Formula & Space group & System & Functional & Remark & Result \\
\hline
monoclinic HfO2 & P21/c & Sc on Hf's site next to W on Hf's site, in its lowest form at each charge & DFT-r2SCAN & the supercell may bias an open shell's anisotropy; not checked against measurements & minimum eigenvalue of the elastic dipole tensor P(q = -1), electron chemical potential at the VBM (positive for a defect that expands the host) -5.6 eV; intermediate principal component of the defect elastic dipole in charge state -1, Fermi energy at the valence-band maximum, positive for a defect that expands the host -3.8 eV; elastic dipole tensor, max. principal value (q = -1, EF at VBM, > 0 for expansion) 1.2 eV \\
corundum (Al2O3) & - & complex of Zn replacing Al and an Al-site vacancy, global-minimum configuration found for each charge state & DFT-r2SCAN & the spin is unsure; the supercell may bias an open shell's anisotropy; not checked against measurements & minimum eigenvalue of the elastic dipole tensor P(q = -1), electron chemical potential at the VBM (positive for a defect that expands the host) 6.4 eV; intermediate principal component of the defect elastic dipole in charge state -1, Fermi energy at the valence-band maximum, positive for a defect that expands the host 14.4 eV; elastic dipole tensor, max. principal value (q = -1, EF at VBM, > 0 for expansion) 15.8 eV \\
AlN & - & complex of B replacing Al and Ca replacing Al, global-minimum configuration found for each charge state & DFT-HSE06 & not checked against measurements & lowest principal value of the force dipole tensor at defect charge q = 0 (positive when it dilates the crystal) 6.6 eV; middle principal value of the elastic dipole tensor Pij at q = 0 (positive = expands the crystal) 7.0 eV; highest principal component of the elastic dipole tensor, P_max (charge state 0, positive for expansion of the host) 20.4 eV \\
β-CSi & - & complex of N replacing C and a Si-site vacancy, global-minimum configuration found for each charge state & DFT-HSE06 & the spin is unsure; not checked against measurements & minimum eigenvalue of the elastic dipole tensor P(q = -1), electron chemical potential at the VBM (positive for a defect that expands the host) -3.9 eV; intermediate principal component of the defect elastic dipole in charge state -1, Fermi energy at the valence-band maximum, positive for a defect that expands the host -3.9 eV; elastic dipole tensor, max. principal value (q = -1, EF at VBM, > 0 for expansion) 6.9 eV \\
beta-Ga2O3 & C2/m, #12 & complex of In replacing Ga and an O interstitial, global-minimum configuration found for each charge state & DFT-HSE06 & the pair may not be bound; the supercell may bias an open shell's anisotropy; not checked against measurements & minimum eigenvalue of the elastic dipole tensor P(q = +1), electron chemical potential at the VBM (positive for a defect that expands the host) 16.1 eV; intermediate principal component of the defect elastic dipole in charge state +1, Fermi energy at the valence-band maximum, positive for a defect that expands the host 20.3 eV; elastic dipole tensor, max. principal value (q = +1, EF at VBM, > 0 for expansion) 21.0 eV \\
diamond cubic Si & Fd-3m & In on Si's site next to Pt on Si's site, in its lowest form at each charge & DFT-HSE06 & the spin is unsure & minimum eigenvalue of the elastic dipole tensor P(q = -1), electron chemical potential at the VBM (positive for a defect that expands the host) -1.5 eV; intermediate principal component of the defect elastic dipole in charge state -1, Fermi energy at the valence-band maximum, positive for a defect that expands the host 1.2 eV; elastic dipole tensor, max. principal value (q = -1, EF at VBM, > 0 for expansion) 17.1 eV \\
C & Fd-3m, #227 & complex of substitutional Mg and substitutional O, global-minimum configuration found for each charge state & DD-r2SCAN & the spin is unsure & lowest principal value of the force dipole tensor at defect charge q = 0 (positive when it dilates the crystal) 25.0 eV; middle principal value of the elastic dipole tensor Pij at q = 0 (positive = expands the crystal) 34.2 eV; highest principal component of the elastic dipole tensor, P_max (charge state 0, positive for expansion of the host) 46.6 eV \\
rhombohedral LaAlO3 & R-3c & F on O's site next to Sr on La's site, in its lowest form at each charge & DFT-HSE06 & rough, as the host's stress is far from linear; the supercell may bias an open shell's anisotropy; depends on the cell's size; not checked against measurements & minimum eigenvalue of the elastic dipole tensor P(q = +1), electron chemical potential at the VBM (positive for a defect that expands the host) -10.9 eV; intermediate principal component of the defect elastic dipole in charge state +1, Fermi energy at the valence-band maximum, positive for a defect that expands the host 0.5 eV; elastic dipole tensor, max. principal value (q = +1, EF at VBM, > 0 for expansion) 16.5 eV \\